Simulation summary

Compound	System	Method	Workfunction [eV]
TiNbRu2	(110) film, about 9 Å thick, with Ir for the outermost Ru	r2SCAN meta-GGA	4.32